DFT results

According to ωB97X-D3(BJ), vapor-phase GeH2 insertion into a bond of TaI5 producing Ta(GeH2I)I4 (remark: the bond is only partly broken in the product) has a Hirshfeld charge of the tantalum atom in the product of 0.25 e and a Hirshfeld charge of the germanium atom in the product of 0.14 e.